Sn replacing Zn, plus added H, near the interface of an amorphous Al2O3 layer on amorphous InGaZn4O7, 0.3 angstroms inside the InGaZn4O7 (amorphous) from interface 1
functional: HSE06
remark: one site in one model; not checked against measurements
binding energy relative to interstitial H 6.9 Å into amorphous InGaZn4O7, bound positive, Fermi level at the amorphous InGaZn4O7 conduction band edge: 0.46 eV